According to PBEsol, BeZnGe2N4 in I-4, No. 82 has a directionally averaged hole effective mass (harmonic mean) of 0.496 m_0, a Voigt–Reuss–Hill shear modulus of 117.5 GPa, a VRH Young's modulus of 292.4 GPa, an elastic modulus C11 of 282.3 GPa and an elastic modulus C12 of 136.4 GPa.
According to PBEsol, AlSiO3 in P-31m has a directionally averaged hole effective mass (harmonic mean) of 0.815 m_0, a Voigt–Reuss–Hill shear modulus of 89.02 GPa, a VRH Young's modulus of 224.5 GPa, an elastic modulus C11 of 358.0 GPa and an elastic modulus C12 of 95.82 GPa.
At the WC level, Be4SeO3 in P-43m, No. 215 (remark: doubtful) shows a directionally averaged hole effective mass (harmonic mean) of 0.749 m_0.
According to PBEsol+D3(BJ), KCdP in P63/mmc has a directionally averaged hole effective mass (harmonic mean) of 0.109 m_0, a Voigt–Reuss–Hill shear modulus of 25.77 GPa, a VRH Young's modulus of 62.84 GPa, an elastic modulus C11 of 115.2 GPa and an elastic modulus C12 of 43.18 GPa.
According to WC, LaAuS2 in C2/m, No. 12 (remark: doubtful) has a directionally averaged hole effective mass (harmonic mean) of 0.672 m_0.
According to HSE06, BaSrCl4 in R-3m has a directionally averaged hole effective mass (harmonic mean) of 1.227 m_0, a Voigt–Reuss–Hill shear modulus of 12.81 GPa, a VRH Young's modulus of 34.01 GPa, an elastic modulus C11 of 48.17 GPa, an elastic modulus C12 of 23.66 GPa and an elastic modulus C13 of 26.37 GPa.
According to PBEsol, ordered Mg1.5Zn0.5OS in C2, No. 5 (remark: doubtful) has a directionally averaged hole effective mass (harmonic mean) of 4.182 m_0.
According to TASK, YLuNbAsO8 in I-4m2 (remark: doubtful) has a directionally averaged hole effective mass (harmonic mean) of 6.146 m_0.
At the r2SCAN+D3(BJ) level, AsSeCl in P63mc, No. 186 shows a directionally averaged hole effective mass (harmonic mean) of 0.831 m_0.
At the PBEsol level, YInSiGeO7 in P1 shows a directionally averaged hole effective mass (harmonic mean) of 1.865 m_0, a Voigt–Reuss–Hill shear modulus of 49.79 GPa, a VRH Young's modulus of 132.7 GPa, a highest Γ-point phonon frequency of the simulation cell of 978.4 cm⁻¹, an excess enthalpy over a mechanical mixture of C2 YInGe2O7 and C2 YInSi2O7 of 6.020 meV/atom and a VRH Poisson's ratio of 0.332.
At the r²SCAN level, MgSrNF in R3m, No. 160 (remark: doubtful) shows a directionally averaged hole effective mass (harmonic mean) of 1.150 m_0.
According to SOGGA11, ordered Mg0.25Cd0.25Hg0.5S in I-42m, No. 121 has a directionally averaged hole effective mass (harmonic mean) of 0.474 m_0.
At the WC level, K2ZrWO6 in Fm-3m, No. 225 (remark: doubtful) shows a directionally averaged hole effective mass (harmonic mean) of 1.841 m_0.
At the BEEF-vdW level, Rb2AuCl in P4/mmm shows a directionally averaged hole effective mass (harmonic mean) of 0.510 m_0, a Voigt–Reuss–Hill shear modulus of 7.59 GPa, a VRH Young's modulus of 19.15 GPa, an elastic modulus C11 of 28.36 GPa and an elastic modulus C12 of 5.24 GPa.
According to mBEEF, ordered In0.25Al0.75P0.5Sb0.5 in P-4m2, No. 115 has a directionally averaged hole effective mass (harmonic mean) of 0.249 m_0.
At the HSE06 level, CdInGaSe2Te2 in C2, No. 5 shows a directionally averaged hole effective mass (harmonic mean) of 0.303 m_0 and an excess enthalpy over a mechanical mixture of C2 CdGa2Se2Te2 and C2 CdIn2Se2Te2 of -1.521 meV/atom.
According to MS1, TiSi3C4 in Pmm2 has a directionally averaged hole effective mass (harmonic mean) of 1.100 m_0.
According to r²SCAN, Ag2HgGeS4 in I-42m, No. 121 has a directionally averaged hole effective mass (harmonic mean) of 0.274 m_0 and a highest Γ-point phonon frequency of the simulation cell of 370.8 cm⁻¹.
At the PBEsol level, CsLiHgS2 in I-4m2, No. 119 shows a directionally averaged hole effective mass (harmonic mean) of 0.507 m_0, a Voigt–Reuss–Hill shear modulus of 16.45 GPa, a VRH Young's modulus of 41.29 GPa, an elastic modulus C11 of 63.02 GPa and an elastic modulus C12 of 11.12 GPa.
At the TM level, YAlIn2N4 in P-42m, No. 111 shows a directionally averaged hole effective mass (harmonic mean) of 1.109 m_0.
At the MS1 level, Cd4BrCl7 in Pm (remark: doubtful) shows a directionally averaged hole effective mass (harmonic mean) of 1.353 m_0.
According to HSEsol+SOC, BeZnGe2P2As2 in P1, No. 1 has a directionally averaged hole effective mass (harmonic mean) of 0.220 m_0, a Voigt–Reuss–Hill shear modulus of 57.42 GPa, a VRH Young's modulus of 140.7 GPa, a highest Γ-point phonon frequency of the simulation cell of 576.8 cm⁻¹, an excess enthalpy over a mechanical mixture of Cc BeGePAs and Cc ZnGePAs of 10.57 meV/atom and a VRH Poisson's ratio of 0.225.
According to rVV10, MoTlOCl4 in C2 has a directionally averaged hole effective mass (harmonic mean) of 1.125 m_0, a Voigt–Reuss–Hill shear modulus of 12.21 GPa, a VRH Young's modulus of 30.80 GPa, a largest on-site spin moment of 0.457 μ_B and a VRH Poisson's ratio of 0.261.
At the optPBE-vdW level, ordered K0.5Rb1.5Sr2BiAs in Imm2, No. 44 shows a directionally averaged hole effective mass (harmonic mean) of 0.971 m_0 and an excess enthalpy over a mechanical mixture of I4mm KRb3Sr4Bi4 and I4mm KRb3Sr4As4 of 8.809 meV/atom.
At the rev-vdW-DF2 level, Hf3TeSe5 in P31m, No. 157 (remark: doubtful: the gap is so narrow that the bands may be inverted) shows a directionally averaged hole effective mass (harmonic mean) of 0.241 m_0.
According to rVV10, Se2PtS6 in C2/m, No. 12 (remark: doubtful) has a directionally averaged hole effective mass (harmonic mean) of 1.003 m_0.
At the r²SCAN level, HfSi3C4 in Amm2, No. 38 shows a directionally averaged hole effective mass (harmonic mean) of 1.430 m_0.
At the r²SCAN level, Ba3Sr3S2Se4 in C2 shows a directionally averaged hole effective mass (harmonic mean) of 0.609 m_0, a highest Γ-point phonon frequency of the simulation cell of 200.0 cm⁻¹ and an excess enthalpy over a mechanical mixture of Immm Ba3SSe2 and Immm Sr3SSe2 of 16.82 meV/atom.
At the PBEsol+D3(BJ) level, ordered ZnSe0.5Te0.5 in I-42d, No. 122 shows a directionally averaged hole effective mass (harmonic mean) of 0.236 m_0.
At the PBEsol+SOC level, NaAg3TiS4 in P-43m shows a directionally averaged hole effective mass (harmonic mean) of 0.705 m_0.
At the r2SCAN+D3(BJ) level, BeZnIBr3 in P1, No. 1 (remark: doubtful) shows a directionally averaged hole effective mass (harmonic mean) of 1.865 m_0.
According to LDA, BeBiO3 in R3 has a directionally averaged hole effective mass (harmonic mean) of 2.321 m_0.